Computed values

We ran transition-state theory on r2SCAN-D4//PBE0-D3(BJ) on the gas-phase reaction SiH3(nPr) → SiH2 + C3H8 (remark: not checked against measurements) and found that its log10(k∞/s⁻¹) at 200 °C is -16.6, its log10(k∞/s⁻¹) at 300 °C is -11.3 and its log10(k∞/s⁻¹) at 400 °C is -7.5.

We ran transition-state theory on ωB97M-V//PBE0-D3(BJ) on the gas-phase reaction Zr(NMe2)3(NEt2) → Zr(NHEt)(NMe2)3 + C2H4 (remark: not checked against measurements) and found that its log10(k∞/s⁻¹) at 200 °C is -17.0, its log10(k∞/s⁻¹) at 300 °C is -11.7 and its log10(k∞/s⁻¹) at 400 °C is -8.0.

We ran transition-state theory on PBE0-D3(BJ) on the gas-phase reaction GeH3(NEtMe) → GeH3(NHMe) + C2H4 (remark: not checked against measurements) and found that its log10(k∞/s⁻¹) at 200 °C is -16.0, its log10(k∞/s⁻¹) at 300 °C is -10.9 and its log10(k∞/s⁻¹) at 400 °C is -7.3.

We ran transition-state theory on ωB97M-V//PBE0-D3(BJ) on the gas-phase reaction Mo(NtBu)2(OiPr)2 → Mo(NtBu)2(OH)(OiPr) + propene (remark: not checked against measurements) and found that its log10(k∞/s⁻¹) at 200 °C is -13.4, its log10(k∞/s⁻¹) at 300 °C is -8.6 and its log10(k∞/s⁻¹) at 400 °C is -5.2.

We ran transition-state theory on PBE0-D3(BJ) on the gas-phase reaction B(NHMe)3 → BH(NHMe)2 + HN=CH2 (remark: not checked against measurements) and found that its log10(k∞/s⁻¹) at 200 °C is -22.7, its log10(k∞/s⁻¹) at 300 °C is -16.5 and its log10(k∞/s⁻¹) at 400 °C is -12.2.

We ran transition-state theory on ωB97M(2)//PBE0-D3(BJ) on the gas-phase reaction Ba(OtBu)2 → Ba(OH)(OtBu) + Me2C=CH2 (remark: not checked against measurements) and found that its log10(k∞/s⁻¹) at 200 °C is -15.8, its log10(k∞/s⁻¹) at 300 °C is -10.8 and its log10(k∞/s⁻¹) at 400 °C is -7.2.

We ran transition-state theory on PBE0-D3(BJ) on the gas-phase reaction AsH2(OtBu) → AsH + tBuOH (remark: not checked against measurements; the products need a change of spin) and found that its log10(k∞/s⁻¹) at 200 °C is -8.8, its log10(k∞/s⁻¹) at 300 °C is -4.9 and its log10(k∞/s⁻¹) at 400 °C is -2.2.

When the gas-phase reaction Ti(vinyl)(NMe2)3 → TiH(NMe2)3 + C2H2 is calculated with transition-state theory on PBE0-D3(BJ) (remark: not checked against measurements), the log10(k∞/s⁻¹) at 200 °C is -10.5, the log10(k∞/s⁻¹) at 300 °C is -6.4 and the log10(k∞/s⁻¹) at 400 °C is -3.4.

We ran transition-state theory on CCSD(T)//PBE0-D3(BJ) on the gas-phase reaction GeMe3(OEt) → GeHMe3 + MeCHO (remark: not checked against measurements) and found that its log10(k∞/s⁻¹) at 200 °C is -16.3, its log10(k∞/s⁻¹) at 300 °C is -11.1 and its log10(k∞/s⁻¹) at 400 °C is -7.4.

When the gas-phase reaction AlCl2(NEt2) → AlHCl2 + EtN=CHMe is calculated with transition-state theory on r2SCAN-D4//PBE0-D3(BJ) (remark: not checked against measurements; the saddle lies below the separated products), the log10(k∞/s⁻¹) at 200 °C is -0.9, the log10(k∞/s⁻¹) at 300 °C is 1.6 and the log10(k∞/s⁻¹) at 400 °C is 3.4.

We ran transition-state theory on ωB97M(2)//PBE0-D3(BJ) on the gas-phase reaction AsH2Cl → AsH + HCl (remark: not checked against measurements; the products need a change of spin) and found that its log10(k∞/s⁻¹) at 200 °C is -12.5, its log10(k∞/s⁻¹) at 300 °C is -7.9 and its log10(k∞/s⁻¹) at 400 °C is -4.6.

When the gas-phase reaction TiCp(OiPr)3 → TiCpH(OiPr)2 + Me2CO is calculated with transition-state theory on PBE0-D3(BJ) (remark: not checked against measurements), the log10(k∞/s⁻¹) at 200 °C is -9.9, the log10(k∞/s⁻¹) at 300 °C is -5.9 and the log10(k∞/s⁻¹) at 400 °C is -3.1.

We ran transition-state theory on ωB97M-V//PBE0-D3(BJ) on the gas-phase reaction In(nPr)Cl2 → InHCl2 + propene (remark: not checked against measurements) and found that its log10(k∞/s⁻¹) at 200 °C is -8.3, its log10(k∞/s⁻¹) at 300 °C is -4.6 and its log10(k∞/s⁻¹) at 400 °C is -1.9.

When the gas-phase reaction Si(NEt2)4 → Si(NHEt)(NEt2)3 + C2H4 is calculated with transition-state theory on r2SCAN-D4//PBE0-D3(BJ) (remark: not checked against measurements), the log10(k∞/s⁻¹) at 200 °C is -17.4, the log10(k∞/s⁻¹) at 300 °C is -12.0 and the log10(k∞/s⁻¹) at 400 °C is -8.1.

We ran transition-state theory on r2SCAN-D4//PBE0-D3(BJ) on the gas-phase reaction SiCl3(NEt2) → SiCl3(NHEt) + C2H4 (remark: not checked against measurements) and found that its log10(k∞/s⁻¹) at 200 °C is -17.7, its log10(k∞/s⁻¹) at 300 °C is -12.2 and its log10(k∞/s⁻¹) at 400 °C is -8.3.

We ran transition-state theory on r2SCAN-D4//PBE0-D3(BJ) on the gas-phase reaction TaF4(OtBu) → TaF4(OH) + Me2C=CH2 (remark: not checked against measurements) and found that its log10(k∞/s⁻¹) at 200 °C is -1.0, its log10(k∞/s⁻¹) at 300 °C is 1.7 and its log10(k∞/s⁻¹) at 400 °C is 3.6.

When the gas-phase reaction Nb(OEt)5 → NbH(OEt)4 + MeCHO is calculated with transition-state theory on r2SCAN-D4//PBE0-D3(BJ) (remark: not checked against measurements; the saddle lies below the separated products), the log10(k∞/s⁻¹) at 200 °C is -5.7, the log10(k∞/s⁻¹) at 300 °C is -2.3 and the log10(k∞/s⁻¹) at 400 °C is 0.0.

We ran transition-state theory on PBE0-D3(BJ) on the gas-phase reaction PH2(NH2) → PH + NH3 (remark: not checked against measurements; the products need a change of spin) and found that its log10(k∞/s⁻¹) at 200 °C is -12.6, its log10(k∞/s⁻¹) at 300 °C is -8.1 and its log10(k∞/s⁻¹) at 400 °C is -4.9.

We ran transition-state theory on PBE0-D3(BJ) on the gas-phase reaction SnMe3(OtBu) → SnMe3(OH) + Me2C=CH2 (remark: not checked against measurements) and found that its log10(k∞/s⁻¹) at 200 °C is -13.0, its log10(k∞/s⁻¹) at 300 °C is -8.3 and its log10(k∞/s⁻¹) at 400 °C is -5.0.

When the gas-phase reaction MoO2HBr → MoO2 + HBr is calculated with transition-state theory on r2SCAN-D4//PBE0-D3(BJ) (remark: not checked against measurements; the saddle lies below the separated products; the products need a change of spin), the log10(k∞/s⁻¹) at 200 °C is -18.2, the log10(k∞/s⁻¹) at 300 °C is -12.0 and the log10(k∞/s⁻¹) at 400 °C is -7.7.

We ran transition-state theory on ωB97M(2)//PBE0-D3(BJ) on the gas-phase reaction PH2(OtBu) → PH2(OH) + Me2C=CH2 (remark: not checked against measurements) and found that its log10(k∞/s⁻¹) at 200 °C is -10.9, its log10(k∞/s⁻¹) at 300 °C is -6.4 and its log10(k∞/s⁻¹) at 400 °C is -3.3.

We ran transition-state theory on ωB97M-V on the gas-phase reaction Hf(OMe)3(OEt) → HfH(OMe)3 + MeCHO (remark: not checked against measurements; the saddle lies below the separated products) and found that its log10(k∞/s⁻¹) at 200 °C is -9.0, its log10(k∞/s⁻¹) at 300 °C is -5.0 and its log10(k∞/s⁻¹) at 400 °C is -2.2.

When the gas-phase reaction GeEt4 → GeHEt3 + C2H4 is calculated with transition-state theory on PBE0-D3(BJ) (remark: not checked against measurements), the log10(k∞/s⁻¹) at 200 °C is -26.6, the log10(k∞/s⁻¹) at 300 °C is -19.5 and the log10(k∞/s⁻¹) at 400 °C is -14.4.

We ran transition-state theory on r2SCAN-D4//PBE0-D3(BJ) on the gas-phase reaction B(NEt2)3 → BH(NEt2)2 + EtN=CHMe (remark: not checked against measurements) and found that its log10(k∞/s⁻¹) at 200 °C is -15.2, its log10(k∞/s⁻¹) at 300 °C is -10.0 and its log10(k∞/s⁻¹) at 400 °C is -6.4.

We ran transition-state theory on PBE0-D3(BJ) on the gas-phase reaction W(OEt)6 → W(OH)(OEt)5 + C2H4 (remark: not checked against measurements) and found that its log10(k∞/s⁻¹) at 200 °C is -14.8, its log10(k∞/s⁻¹) at 300 °C is -9.8 and its log10(k∞/s⁻¹) at 400 °C is -6.3.

We ran transition-state theory on ωB97M-V//PBE0-D3(BJ) on the gas-phase reaction GaH2(nPr) → GaH + C3H8 (remark: not checked against measurements) and found that its log10(k∞/s⁻¹) at 200 °C is -13.6, its log10(k∞/s⁻¹) at 300 °C is -9.0 and its log10(k∞/s⁻¹) at 400 °C is -5.7.

When the gas-phase reaction SnH2 → Sn + H2 is calculated with transition-state theory on CCSD(T)//ωB97M-V (remark: not checked against measurements; the products need a change of spin), the log10(k∞/s⁻¹) at 200 °C is -1.4, the log10(k∞/s⁻¹) at 300 °C is 1.1 and the log10(k∞/s⁻¹) at 400 °C is 2.9.

When the gas-phase reaction SeH(OtBu) → SeH(OH) + Me2C=CH2 is calculated with transition-state theory on PBE0-D3(BJ) (remark: not checked against measurements), the log10(k∞/s⁻¹) at 200 °C is -9.2, the log10(k∞/s⁻¹) at 300 °C is -5.2 and the log10(k∞/s⁻¹) at 400 °C is -2.3.

When the gas-phase reaction SbH2(NHMe) → SbH3 + HN=CH2 is calculated with transition-state theory on r2SCAN-D4//PBE0-D3(BJ) (remark: not checked against measurements), the log10(k∞/s⁻¹) at 200 °C is -18.7, the log10(k∞/s⁻¹) at 300 °C is -13.1 and the log10(k∞/s⁻¹) at 400 °C is -9.2.

We ran transition-state theory on ωB97M-V//PBE0-D3(BJ) on the gas-phase reaction TeH(NHMe) → Te + MeNH2 (remark: not checked against measurements; the products need a change of spin) and found that its log10(k∞/s⁻¹) at 200 °C is -3.8, its log10(k∞/s⁻¹) at 300 °C is -0.8 and its log10(k∞/s⁻¹) at 400 °C is 1.3.

We ran transition-state theory on ωB97M-V//PBE0-D3(BJ) on the gas-phase reaction Lu(OiPr)3 → LuH(OiPr)2 + Me2CO (remark: not checked against measurements; the saddle lies below the separated products) and found that its log10(k∞/s⁻¹) at 200 °C is -4.4, its log10(k∞/s⁻¹) at 300 °C is -0.2 and its log10(k∞/s⁻¹) at 400 °C is 2.6.

We ran transition-state theory on ωB97M-V on the gas-phase reaction BH2(iBu) → BH3 + Me2C=CH2 (remark: not checked against measurements; the saddle lies below the separated products) and found that its log10(k∞/s⁻¹) at 200 °C is 3.6, its log10(k∞/s⁻¹) at 300 °C is 5.9 and its log10(k∞/s⁻¹) at 400 °C is 7.4.